{"compound": "wurtzite Al0.75Sc0.25N with Lu on 2.08% of the cation sites", "system": "stress-free, one quasi-random Al35Sc12LuN48 cell", "method": "DFT-HSE06", "remark": "the same calculation in r2SCAN+rVV10 missed its lab check", "optical permittivity perpendicular to c": 4.64, "optical permittivity along c": 4.83}
{"compound": "AlN", "space_group": "P6_3mc", "system": "magnesium on the aluminum sublattice at a threading screw dislocation with b = [0001], Burgers vector b = [0001], ξ ∥ [0001], most stable core structure found, defect spacing of 10.0 Å along the dislocation line", "method": "DFT-r2SCAN", "remark": "this method missed its lab check in Si", "binding energy to the dislocation (positive if they attract, Fermi level 1.18 eV above the valence band) [eV]": 2.35, "binding energy to the dislocation (positive if they attract, Fermi level 3.33 eV above the valence band) [eV]": 1.90}
{"compound": "gaseous methylhydrazine (MeNHNH2)", "system": "N atom (bonded to H, N and C), isolated molecule", "method": "HSE06 ΔSCF on r²SCAN+rVV10 geometries", "core-level N 1s binding energy (from the vacuum level, calibrated to one measured line) [eV]": 405.75, "core-level N 1s binding-energy shift (relative to N bonded to 3 H in gaseous NH3) [eV]": 0.23}
{"compound": "polar orthorhombic (Pca21) HfO2 with Gd on 6.25% of the cation sites and compensating vacancies on 1.56% of the O sites", "system": "(001) film at -1% biaxial strain, one quasi-random Hf30Gd2O63 cell", "method": "DFT (LDA)", "remark": "not checked against measurements", "lattice constant a [Å]": 5.147, "lattice constant b [Å]": 4.946, "lattice constant c [Å]": 5.065}
{"compound": "bilayer of WSSe (S-W-Se from the bottom) on MoSSe (Se-Mo-S from the bottom) in AbA BcB stacking", "system": "site order bottom to top, uppercase = anion, coherently strained layers", "method": "HSE06 on r²SCAN+rVV10 geometries", "remark": "not checked against measurements", "calculated band gap [eV]": 1.33}
{"compound": "the aqueous equilibrium [Ni(C2H3O2)(H2O)5]⁺ + C2H3O2⁻ ⇌ [Ni(C2H3O2)2(H2O)3] + 2 H2O", "system": "ligand, in any protonation state: acetate", "method": "LC-ωPBE-D3(BJ)/SMD//B3LYP-D4 with no outer waters", "remark": "the same calculation in ωB97M-V/SMD missed its lab check; the method's mean absolute error on like measurements is 8.8 log units", "log10 of the binding constant at 25 °C": 6.6}
{"compound": "amorphous In-Ga-Zn-O (In:Ga:Zn = 1:1:2)", "system": "O atom (bonded to 2 Ga and 1 Zn; 2.90 Å from the defect) at interstitial H (charge -1; as H on metal; nearest metals Ga at 1.6 Å, Zn at 2.1 Å, Zn at 3.0 Å, In at 3.2 Å and Zn at 3.3 Å)", "method": "HSE06 on r²SCAN geometries", "remark": "such values missed their lab check; a learned potential made the glass; usually not the lowest form at this charge; includes a lasting rearrangement of the glass", "quadrupole coupling C_Q of ¹⁷O [MHz]": 4.59}
{"compound": "transition state in the aqueous oxidation of the Si-Si bond of SiH(SiH3)2-SiH3 (a cluster model of silicon) by ClO⁻", "system": "3 further explicit waters, etchant at 1 mol/L, one-step oxidation; at this point: 2 Si-O bonds form, Si-Si breaks and O-Cl breaks", "method": "ωB97M-V/SMD//B3LYP-D4", "Si-Si Wiberg bond order (bond to the leaving group)": 0.78, "intrinsic atomic orbital charge on the central Si [e]": -0.03, "intrinsic atomic orbital charge on the leaving Si [e]": 0.60, "Si-O Wiberg bond order (forming bond)": 0.11}
{"compound": "H2O on Ru(0001) precovered with 0.25 ML O in hcp sites, (2×2) cell", "system": "molecular adsorption, coverage 0.99 nm⁻²", "method": "rev-vdW-DF2", "shortest bond from adsorbate O to surface Ru [Å]": 2.25}
{"compound": "hydroxylated monoclinic HfO2(-111) surface (2.3 terminal OH/nm², 2.3 bridging OH/nm²)", "system": "N atom (bonded to N and C; accepting an H bond from O) of intact adsorbed benzotriazole, adsorbed at a surface density of 0.76 × 10¹⁴ per cm²", "method": "r²SCAN+rVV10", "bond length N-N [Å]": 1.30, "bond length N-C [Å]": 1.36, "hydrogen-bond length from H to its acceptor (accepted from O) [Å]": 1.88, "height above the adsorbate-free surface's top heavy atom [Å]": 1.4}
{"compound": "H interstitial near the amorphous HfO2/amorphous InGaZn4O7 interface", "system": "3.4 Å deep in the amorphous InGaZn4O7 measured from interface #1, number of bonds: 1 to O for charge +1 e, 2 to Zn for charge -1 e", "method": "DFT-HSE06", "remark": "one site in one model", "net spin moment (charge state -1) [μB]": 0.00, "length of the H atom's shortest bond, to Zn (charge state -1) [Å]": 1.68, "intrinsic atomic orbital (IAO) charge of the H atom (charge state -1) [e]": -0.54}
{"compound": "low-density amorphous InGaZnO4 (4.75 g/cm³)", "system": "O atom (bonded to 1 In, 2 Ga and 1 Zn; 2.97 Å from the defect) at an O vacancy (charge +2; the missing O was bonded to 1 In, 1 Ga and 2 Zn; nearest metals Zn at 2.0 Å, Ga at 2.1 Å, Zn at 2.1 Å, In at 2.9 Å and Zn at 3.1 Å)", "method": "DFT-r2SCAN", "remark": "not checked against measurements; a learned potential made the glass; without the cell's charged background, about 0.2 eV higher per unit of positive charge; with the core hole its sign may differ", "initial-state O 1s binding-energy shift (relative to its element's mean in the defect-free film) [eV]": 0.31, "initial-state O 1s binding-energy shift (relative to the same atom without the defect) [eV]": 0.02}
{"compound": "gas-phase ion-pair formation e⁻ + Al(allyl)3 → Al(allyl)2⁺ + allyl⁻ + e⁻", "method": "r²SCAN-D4//ωB97X-D3(BJ)", "remark": "not checked against measurements", "thermochemical threshold energy at 0 K [eV]": 7.92}
{"compound": "substitutional N at the O site in a-InGaZnO with In:Ga:Zn = 2:3:1", "system": "at the oxygen site bound to gallium at 1.83 and 1.87 Å and to indium at 2.16 Å before defect formation", "method": "DFT-HSE06", "remark": "a learned potential made the glass; not checked against measurements, and a related check on crystals missed; the RPA puts such levels lower in energy; one site in one model", "transition level below conduction band (+1/-1) [eV]": 1.14}
{"compound": "O_i point defect near the SiO2-on-Si3N4 interface", "system": "depth of 2.9 Å in amorphous Si3N4 from interface 1, 2 Si neighbor(s) in charge state +1, 2 Si neighbor(s) in charge state -2", "method": "DFT-HSE06", "remark": "one site in one model; a metastable level; includes a wider rearrangement of the stack; not converged with the cell's size; this method missed its lab check; includes rebonding", "vertical level above valence band of amorphous Si3N4 (charge -1 to -2) [eV]": 4.37, "relaxation energy after the vertical transition (charge -1 to -2) [eV]": 1.53, "vertical level above valence band of amorphous Si3N4 (charge -2 to -1) [eV]": 0.68, "relaxation energy after the vertical transition (charge -2 to -1) [eV]": 2.16, "mass-weighted displacement ΔQ between the charge states (-1/-2) [amu^½ Å]": 14.6}
{"compound": "diffusion of subsurface O toward the Rh(110) surface", "system": "1.6 O atoms/nm², from the lowest-energy site at a depth of 2.15–4.3 Å to the lowest-energy site within 2.15 Å below the surface", "method": "BEEF-vdW on rescaled rev-vdW-DF2 geometries", "overall barrier (without zero-point energy) [eV]": 1.00}
{"compound": "W(NtBu)2(NMe2)2 adsorbed on bare Ir(111)", "system": "molecular adsorption, coverage 0.63 nm⁻²", "method": "r²SCAN+rVV10", "shortest bond from adsorbate W to surface Ir [Å]": 2.61, "shortest bond from adsorbate N to surface Ir [Å]": 2.13, "largest change in W-N bond length on adsorption [Å]": 0.254, "largest change in C-N bond length on adsorption [Å]": 0.060, "largest change in C-H bond length on adsorption [Å]": 0.016}
{"compound": "the aqueous equilibrium [CoF4(H2O)2]⁻ + F⁻ ⇌ [CoF5(H2O)]²⁻ + H2O", "method": "ωB97M-V/C-PCM//B3LYP-D4 with no outer waters", "remark": "the same calculation in ωB97M-V/SMD missed its lab check; a species may have a lower form", "log10 of the binding constant at 25 °C": 7.8}
{"compound": "gas-phase reaction BEt3 + H2S → BEt2(SH) + C2H6", "method": "transition-state theory on CCSD(T)//PBE0-D3(BJ)", "remark": "not checked against measurements; the barrier from the reactants' complex may be much higher", "log10 of the rate per molecule in s⁻¹ under 100 Pa of the co-reactant (200 °C)": -7.3, "log10 of the rate per molecule in s⁻¹ under 100 Pa of the co-reactant (300 °C)": -5.6, "log10 of the rate per molecule in s⁻¹ under 100 Pa of the co-reactant (400 °C)": -4.4}
{"compound": "W-site Sn in amorphous W4N", "system": "averaged over sites", "method": "DFT-r2SCAN", "remark": "not checked against measurements; a learned potential made the glass; only 2 sites gave a value; sites were chosen for an easy hop of the host's atom", "binding energy to a neighbouring W vacancy (positive if they attract) [eV]": 0.88}
{"compound": "gaseous Si(NC4H8)(OMe)3", "system": "NC4H8: pyrrolidino", "method": "PBE0-D3(BJ)", "dipole moment [D]": 1.23, "HOMO energy [eV]": -6.19, "calculated HOMO-LUMO gap [eV]": 5.98, "zero-point energy [kJ/mol]": 654.0, "standard entropy at 298 K [J/(mol K)]": 533, "harmonic wavenumber of the strongest infrared band [cm-1]": 1154}
{"compound": "amorphous SiO2", "system": "reaction Si-O + H2S → Si-SH + H-O of one molecule with one Si-O bond, at one 1.62 Å bond picked as typical, with the attacked Si bonded to 4 O, and the leaving O to 2 Si at an angle of 128° to the bond", "method": "transition-state theory on r²SCAN+rVV10", "remark": "not checked against measurements; a learned potential made the glass; may be several orders of magnitude too high; no tunnelling or back reaction", "log10 of the rate constant in s⁻¹ (once the molecule is beside the bond, 25 °C)": -10.4, "log10 of the rate per bond in s⁻¹ (in equilibrium with the gas at 1 bar, 25 °C)": -28.0}
{"compound": "two-dimensional SnTe monolayer with the SnS-type lattice", "system": "biaxially strained by +4%, initialized in a polar state and then relaxed", "method": "r²SCAN+rVV10", "remark": "not checked against measurements", "lattice constant along the armchair axis [Å]": 4.789, "lattice constant along the zigzag axis [Å]": 4.681, "thickness between its outer atomic planes [Å]": 2.90, "polar displacement of the metals along the armchair axis [Å]": 0.402, "in-plane 2D polarization [pC/m]": 290, "effective charge of a metal atom over its polar displacement [e]": 5.0}
{"compound": "amorphous Al2O3 surface bearing 7.2 OH groups per nm²", "system": "bis(ethylbenzene)molybdenum adsorbed on a full inhibitor layer of bis(dimethylamino)dimethylsilane (bound by SiMe2(NMe2)2 + H* → SiC4H12N* + C2H7N; 1.8 per nm²), supercell area of 1.11 nm²", "method": "transition-state theory on HSE06-D3(BJ)//r²SCAN+rVV10", "remark": "not checked against measurements; crowded by its periodic images; one patch of a glass that a learned potential made; the slab has a lower form; with estimated vibrations", "Arrhenius activation energy of molecular desorption (250 °C) [eV]": 0.76, "log10 of the rate constant of molecular desorption in s⁻¹ (150 °C)": 9.3, "log10 of the rate constant of molecular desorption in s⁻¹ (250 °C)": 11.1, "log10 of the rate constant of molecular desorption in s⁻¹ (350 °C)": 12.2}
{"compound": "wurtzite GaN with 16.7% Mg and 16.7% Hf on the cation sublattice", "system": "zero stress, one Ga32Mg8Hf8N48 special quasirandom structure (SQS), single-domain", "method": "DFT-r2SCAN", "remark": "not checked against measurements", "piezoelectric constant e33 [C/m²]": 1.55, "piezoelectric constant e31 [C/m²]": -0.48, "piezoelectric constant e15 [C/m²]": -0.25, "piezoelectric constant e31,f of a clamped film [C/m²]": -1.14}
{"compound": "gaseous Ga(SiMe3)Cl2", "system": "name: dichloro(trimethylsilyl)gallium", "method": "ωB97X-D3(BJ)", "Hirshfeld charge on the Ga atom [e]": 0.38, "Hirshfeld charge on the trimethylsilyl ligand [e]": 0.11, "Hirshfeld charge on each Cl atom [e]": -0.24}
{"compound": "gas-phase dissociative electron attachment e⁻ + InMe3(C2H4) → InMe2(C2H4) + CH3⁻", "method": "r²SCAN-D4//ωB97X-D3(BJ)", "remark": "not checked against measurements", "thermochemical threshold energy at 0 K [eV]": 2.46}
{"compound": "wurtzite ZnO", "space_group": "P6_3mc", "system": "fluorine atom occupying an oxygen lattice site, q = +1, defect density 1×10²⁰ cm⁻³, without phonon-carrier scattering", "method": "PBEsol (partly with r²SCAN force constants) + T-matrix and Boltzmann transport", "remark": "the same calculation in r2SCAN missed its lab check on dopants that give free carriers; the defect's scattering is probably a little low; the longest shear waves are probably too slow", "mean phonon-defect scattering rate (0.5 THz) [ns⁻¹]": 0.0069, "mean phonon-defect scattering rate (1 THz) [ns⁻¹]": 0.11}
{"compound": "Ta4N3", "space_group": "I4/mmm", "system": "vacancy-mediated molybdenum diffusion, on the Ta site next to a vacancy of Ta, ordered alloy, rich-limit μ from the elements or from spontaneous vacancy formation, ignoring other compounds", "method": "PBEsol on r²SCAN geometries", "remark": "the same calculation in r2SCAN missed its lab check; diffusion in real samples may be far faster", "activation energy of diffusion with equilibrium vacancies (Ta-rich) [eV]": 5.63, "activation energy of diffusion with equilibrium vacancies (N-rich) [eV]": 4.62}
{"compound": "zinc-blende SiGe", "space_group": "F-43m", "system": "Cu on Si's site, an ordered alloy, charge 0, spin 1/2, about Cs symmetry, nucleus: Ge with 1 Cu at 2.33 Å and 3 Si at 2.38 to 2.41 Å, 3.85 Å from the atom with the most spin", "method": "PBEsol on HSE06 geometries", "remark": "not the lowest state that a search found; not HSE06's ground state; probably depends on the cell's size; a mean over unlike nuclei or directions; sensitive to the k-mesh", "net spin on the atom (in its Voronoi cell) [electrons]": 0.053}
{"compound": "Si-I", "system": "complex of substitutional germanium and a silicon vacancy, charge 0, atom: Si with 3 Si at 2.35 to 2.42 Å and 1 Ge at 2.52 Å, 2.5 Å from the defect", "method": "HSE06 ΔSCF on r²SCAN geometries", "remark": "such values missed their lab check; the ground state's spin is unsure; one k-point can split like atoms by about 0.3 eV; the frozen core may make Si's shifts 10 to 20% too large", "core-level Si 2p binding-energy shift (relative to the perfect crystal) [eV]": 0.11}
{"compound": "amorphous In-Ga-Zn-O (In:Ga:Zn = 1:2:1)", "system": "Ga atom (bonded to 5 O; 3.01 Å from the defect) at interstitial H (charge +1; as a hydroxyl; nearest metals In at 2.5 Å, Ga at 2.5 Å, In at 2.6 Å, Ga at 3.0 Å and Ga at 3.0 Å)", "method": "DFT-r2SCAN", "remark": "not checked against measurements; a learned potential made the glass; includes a lasting rearrangement of the glass; without the cell's charged background, about 0.2 eV higher per unit of positive charge; with the core hole its sign may differ", "initial-state Ga 1s binding-energy shift (relative to its element's mean in the defect-free film) [eV]": -0.32, "initial-state Ga 1s binding-energy shift (relative to the same atom without the defect) [eV]": -0.04}